Simulation summary

ωB97X-D3(BJ) gives the transition state of the gas-phase protolysis Cu(P(CH3)3)Cp + HCOOH → Cu(P(CH3)3)(HCOO) + CpH (singlet path) an absolute value of the imaginary frequency of 1278 cm-1 and a sum of Hirshfeld charges on the atoms of the first reactant of 0.22 e.
ωB97X-D3(BJ) gives the transition state of the gas-phase ligand exchange TaH3Cp2 + AlCl3 → TaH3CpCl + AlCpCl2 (singlet path, step 2 of 2) an absolute value of the imaginary frequency of 72 cm-1 and a sum of Hirshfeld charges on the atoms of the first reactant of 0.19 e.
ωB97X-D3(BJ) predicts that the first-order saddle point on the gas-phase protolysis pathway from Ta(OH)<sub>3</sub>I<sub>2</sub> + H<sub>2</sub>O to Ta(OH)<sub>4</sub>I + HI (singlet path, step 2 of 2) has an absolute value of the imaginary frequency of 501 cm-1 and a sum of Hirshfeld charges on the atoms of the first reactant of 0.01 e.
ωB97X-D3(BJ) gives the transition state of the gas-phase protolysis TaH3Cp2 + CH3SH → TaH3(CH3S)Cp + CpH (singlet path) an absolute value of the imaginary frequency of 863 cm-1 and a sum of Hirshfeld charges on the atoms of the first reactant of 0.00 e.
ωB97X-D3(BJ) predicts that the transition state of the gas-phase protolysis WF6 + HBr → WBrF5 + HF (singlet path) has an absolute value of the imaginary frequency of 611 cm-1 and a sum of Hirshfeld charges on the atoms of the first reactant of -0.07 e.
ωB97X-D3(BJ) gives the transition state of the gas-phase protolysis SiH(N(CH3)2)(OH)2 + H2O → Si(N(CH3)2)(OH)3 + H2 (singlet path) an absolute value of the imaginary frequency of 1126 cm-1, a r_Si–H (extra reactant–reactant bond) of 1.91 Å, a bond order (Mayer) of the additional Si···H bonding interaction between the reactants of 0.15 and a sum of Hirshfeld charges on the atoms of the first reactant of -0.12 e.
ωB97X-D3(BJ) gives the transition state of the gas-phase ligand exchange HfF4 + SiH2I2 → HfF3I + SiH2FI (singlet path) an absolute value of the imaginary frequency of 135 cm-1 and a sum of Hirshfeld charges on the atoms of the first reactant of -0.09 e.
ωB97X-D3(BJ) gives the transition state of the gas-phase abstraction Sc(Me-amd)3 + CH3 → Sc(CH3NC(CH2)NCH3)(Me-amd)2 + CH4 (doublet path; Me-amd: N,N'-dimethylacetamidinate) an absolute value of the imaginary frequency of 1761 cm-1, a sum of Hirshfeld charges on the atoms of the first reactant of -0.02 e and a net spin population (α − β) on the first reactant moiety of 0.47.
ωB97X-D3(BJ) predicts that the transition state of the gas-phase ligand exchange Ta((CH3)3CN)(N(CH3)2)3 + BCl3 → Ta((CH3)3CN)(N(CH3)2)2Cl + BCl2N(CH3)2 (singlet path, step 2 of 2) has an absolute value of the imaginary frequency of 41 cm-1 and a sum of Hirshfeld charges on the atoms of the first reactant of 0.19 e.
ωB97X-D3(BJ) gives the first-order saddle point on the gas-phase protolysis pathway from Mo(OH)F<sub>5</sub> + H<sub>2</sub>O to Mo(OH)<sub>2</sub>F<sub>4</sub> + HF (singlet path) an absolute value of the imaginary frequency of 461 cm-1 and a sum of Hirshfeld charges on the atoms of the first reactant of -0.05 e.
ωB97X-D3(BJ) gives the transition state of the gas-phase reaction Ru(C2H5)Cp(CO)2 + Si(NH2)4 → Ru(C2H5)(NH2)(CO)2 + Si(NH2)3(cyclo[CHCHCHCHCH]) (singlet path, step 1 of 2; second reactant: a molecular model of an amino group; surface modeled: silicon nitride) (remark: another of the model's groups binds in the highest saddle, which may lie too low) an absolute value of the imaginary frequency of 109 cm-1, a r_Ru–N (extra reactant–reactant bond) of 2.16 Å, a bond order (Mayer) of the additional Ru···N bonding interaction between the reactants of 0.46 and a sum of Hirshfeld charges on the atoms of the first reactant of -0.01 e.
ωB97X-D3(BJ) predicts that the transition state of the gas-phase abstraction Mo(PhEt)2 + CH3 → Mo(cyclo[C(CHCH3)CHCHCHCHCH])(PhEt) + CH4 (doublet path; PhEt: ethylbenzene) has an absolute value of the imaginary frequency of 1759 cm-1, a sum of Hirshfeld charges on the atoms of the first reactant of 0.02 e and a net spin population (α − β) on the first reactant moiety of 0.48.
ωB97X-D3(BJ) predicts that the transition state of the gas-phase ligand exchange Pt(acac)2 + BCl3 → Pt(acac)Cl + BCl2OC(CH3)(CHC(CH3)(O)) (singlet path, step 1 of 2; acac: acetylacetonate) has an absolute value of the imaginary frequency of 154 cm-1 and a sum of Hirshfeld charges on the atoms of the first reactant of 0.39 e.
ωB97X-D3(BJ) gives the transition state of the gas-phase oxidative addition Rh(C2H4)2(acac) + CH4 → RhH(C2H4)2(acac)(CH3) (singlet path; acac: acetylacetonate) an absolute value of the imaginary frequency of 926 cm-1 and a sum of Hirshfeld charges on the atoms of the first reactant of 0.08 e.
ωB97X-D3(BJ) gives the transition state of the gas-phase ligand exchange Ir(EtCp)(CO)2 + AlCl3 → IrCl(CO)2 + Al(EtCp)Cl2 (singlet path, step 1 of 2) an absolute value of the imaginary frequency of 72 cm-1 and a sum of Hirshfeld charges on the atoms of the first reactant of 0.41 e.
ωB97X-D3(BJ) predicts that the first-order saddle point on the gas-phase protolysis pathway from SiBr<sub>4</sub> + CH<sub>3</sub>C(O)OH to SiBr<sub>3</sub>OC(CH<sub>3</sub>)(O) + HBr (singlet path) has an absolute value of the imaginary frequency of 144 cm-1 and a sum of Hirshfeld charges on the atoms of the first reactant of -0.25 e.
ωB97X-D3(BJ) gives the transition state for gas-phase ligand exchange between ReF<sub>6</sub> and SiH<sub>2</sub>Cl<sub>2</sub> to give ReClF<sub>5</sub> and SiH<sub>2</sub>ClF (doublet path) an absolute value of the imaginary frequency of 144 cm-1, a sum of Hirshfeld charges on the atoms of the first reactant of -0.08 e and a net spin population (α − β) on the first reactant moiety of 0.99.
ωB97X-D3(BJ) gives the first-order saddle point on the gas-phase protolysis pathway from Ti(NH<sub>2</sub>)I<sub>3</sub> + NH<sub>3</sub> to Ti(NH<sub>2</sub>)<sub>2</sub>I<sub>2</sub> + HI (singlet path) an absolute value of the imaginary frequency of 550 cm-1 and a sum of Hirshfeld charges on the atoms of the first reactant of -0.09 e.
ωB97X-D3(BJ) predicts that the transition state for gas-phase ligand exchange between WH(CH<sub>3</sub>)<sub>5</sub> and SiH<sub>4</sub> to give WH<sub>2</sub>(CH<sub>3</sub>)<sub>4</sub> and SiH<sub>3</sub>CH<sub>3</sub> (singlet path) has an absolute value of the imaginary frequency of 220 cm-1, a r_W–Si (extra reactant–reactant bond) of 2.92 Å, a bond order (Mayer) of the additional W···Si bonding interaction between the reactants of 0.34, a r_H–Si (extra reactant–reactant bond) of 1.85 Å, a bond order (Mayer) of the additional H···Si bonding interaction between the reactants of 0.20 and a sum of Hirshfeld charges on the atoms of the first reactant of 0.08 e.
ωB97X-D3(BJ) gives the transition state of the gas-phase silylation SiF4 + SiH2Cl2 → SiHCl2SiF3 + HF (singlet path) an absolute value of the imaginary frequency of 1127 cm-1, a r_Si–H (extra reactant–reactant bond) of 1.75 Å, a bond order (Mayer) of the additional Si···H bonding interaction between the reactants of 0.22 and a sum of Hirshfeld charges on the atoms of the first reactant of -0.15 e.
ωB97X-D3(BJ) predicts that the transition state of the gas-phase ligand exchange PtH(CH3)(cod) + SiH4 → PtH2(cod) + SiH3CH3 (singlet path, step 2 of 2; cod: 1,5-cyclooctadiene) has an absolute value of the imaginary frequency of 295 cm-1, a r_Pt–Si (extra reactant–reactant bond) of 2.49 Å, a bond order (Mayer) of the additional Pt···Si bonding interaction between the reactants of 0.49 and a sum of Hirshfeld charges on the atoms of the first reactant of 0.19 e.
ωB97X-D3(BJ) gives the transition state for gas-phase ligand exchange between SiF<sub>4</sub> and AlI<sub>3</sub> to give SiF<sub>3</sub>I and AlFI<sub>2</sub> (singlet path) an absolute value of the imaginary frequency of 82 cm-1 and a sum of Hirshfeld charges on the atoms of the first reactant of -0.10 e.
ωB97X-D3(BJ) predicts that the transition state for gas-phase ligand exchange between GeH<sub>4</sub> and Al(CH<sub>3</sub>)<sub>2</sub>Cl to give GeH<sub>3</sub>Cl and AlH(CH<sub>3</sub>)<sub>2</sub> (singlet path) has an absolute value of the imaginary frequency of 232 cm-1, a r_Ge–Al (extra reactant–reactant bond) of 3.04 Å, a bond order (Mayer) of the additional Ge···Al bonding interaction between the reactants of 0.17 and a sum of Hirshfeld charges on the atoms of the first reactant of 0.05 e.
ωB97X-D3(BJ) gives the transition state of the gas-phase ligand exchange TiCpCl3 + AlCl3 → TiCl4 + AlCpCl2 (singlet path) an absolute value of the imaginary frequency of 74 cm-1, a r_H–Al (extra reactant–reactant bond) of 2.18 Å, a bond order (Mayer) of the additional H···Al bonding interaction between the reactants of 0.13 and a sum of Hirshfeld charges on the atoms of the first reactant of 0.17 e.